- Ru2NiCuAl4 (#107): r²SCAN density of states within about 0.2 eV of the Fermi energy 0.335 states/eV per atom
- Ca2Pd3AgAs4 (P-4m2), neutral Ag interstitial, 40-atom cell, from the pure elements: PBEsol energy of formation 1.75 eV
- HfPt2Ni (P4/mmm), Au substituting for Ni, 12.5% Au: r2SCAN+rVV10 density of states within about 0.4 eV of the Fermi energy 0.390 states/eV per atom
- NpAsTe (P4/nmm): HSE12s maximum site-projected spin moment 3.686 μB
- La2NiCuO6 (#148): PBEsol density of states within about 0.2 eV of the Fermi energy 0.355 states/eV per atom, arithmetic mean of the Voigt and Reuss shear moduli 53.71 GPa, Hill Young's modulus E_H 146.7 GPa, single-crystal elastic constant C11 238.5 GPa, single-crystal elastic constant C12 157.2 GPa, single-crystal elastic constant C13 136.2 GPa
- Fe2Co5Si (#55), neutral Si_Fe, 32-atom supercell, referenced to the pure elements: HSE06 (remark: doubtful: it includes the strain energy of another functional's geometry) energy of formation -0.16 eV
- Y3MnAl3Ge2 (#189): MACE-MPA-0 (machine-learned potential) ΔE_f -0.64 eV per atom
- Zr7TiN8 (P4/mmm), neutral N vacancy (site 3 of 4), 32-atom cell: HSE06 density of states within about 0.4 eV of the Fermi energy 0.319 states/eV per atom
- PdTl2Cl6 (Fm-3m), (110) surface, 13.7 Å film: rev-vdW-DF2 electron affinity (EA) 6.06 eV
- C40 TaSi2 (#181), Na_Si, with 16.7% sodium: HSE06 density of states within about 0.4 eV of the Fermi energy 0.352 states/eV per atom
- Ta2Ru5As (#55), (100) facet, 5.4 Å thick layer: HSE06 calculated band gap E_g 0.00 eV
- Ca2Rh4AlSi3 (#21), In_Si (4-fold site), 1 in every 9 substituted: r2SCAN+SOC density of states within about 0.4 eV of the Fermi energy 0.405 states/eV per atom
- Sr2ZnGeN (P21/m), (010) surface, 5.6 Å film: r²SCAN surface energy 0.93 J/m²
- NaLiPo2Se2S2 (#22): HSE06 calculated band gap E_g 0.00 eV
- LaCoNi (#187), neutral H_i, 24-atom supercell, referenced to the pure elements: MACE-MPA-0 (machine-learned potential) energy of formation -0.53 eV
- WTi8CrC10 (#12), neutral Cr_Ti (site 3 of 4), 40-atom supercell, referenced to the pure elements: HSE06 (remark: doubtful: it includes the strain energy of another functional's geometry) energy of formation 2.93 eV
- BaLaAu4 (#119), (100) facet, 6.3 Å thick layer: HISS (remark: doubtful) density of states within about 0.2 eV of the Fermi energy 0.452 states/eV per atom
- Ti2Cu3Al (#194), (10-10) facet, 4.3 Å thick layer: PBEsol magnetic moment 0.37 μB/atom
- Tl2Se5, (010) thin film, ca. 12 Å thick: HSE06 electron affinity (EA) 4.21 eV
- MgAu2ZnAl (#156), neutral Al_Mg, 30-atom supercell, referenced to the pure elements: PET-OMAD-S (machine-learned potential) energy of formation 0.29 eV
- ZrNbV4Ir2 (#6): r²SCAN Nb–neighbour distance averaged over the 14 closest atoms 2.881 Å, V–neighbour distance averaged over the 14 closest atoms 2.870 Å
- Mg4Te3S (Cm): PET-OMAD-S (machine-learned potential) arithmetic mean of the Voigt and Reuss shear moduli 11.88 GPa, Hill Young's modulus E_H 32.27 GPa, maximum phonon frequency at Γ (simulation cell) 302.2 cm^-1, mixing energy relative to MgTe and MgS in the P63mc structure 33.29 meV atom⁻¹, Poisson's ratio (Hill) 0.358, longitudinal wave speed c_L in a polycrystal 3.912 km/s
- Sc2InAlN4 (#123), (110) facet, 11.1 Å thick layer: LDA (remark: doubtful: it includes the strain energy of another functional's geometry) surface energy 1.15 J/m²
- ScCo2NiC (#123), neutral C_Ni, 30-site supercell: r2SCAN+rVV10 density of states within about 0.4 eV of the Fermi energy 0.591 states/eV per atom